gallium(II) sulfide, atomically thin sheet by PBE0@PBE -> calculated band-gap energy 3.94 eV